First-principles data

an isolated pair of neutral Co and Ru atoms (lowest electronic state found, the interaction energy over the bare nuclei's repulsion) was studied in scalar-relativistic r2SCAN (remark: not checked against measurements; r2SCAN's free Co atom has a configuration that isn't the lowest in CCSD(T)), where its screening function at an interatomic distance of 0.9 Å equals 0.00931, its screening function at an interatomic distance of 1 Å equals 0.00612, its screening function at an interatomic distance of 1.1 Å equals 0.00396, its screening function at an interatomic distance of 1.2 Å equals 0.00250, its screening function at an interatomic distance of 1.3 Å equals 0.00153 and its screening function at an interatomic distance of 1.4 Å equals 0.000894.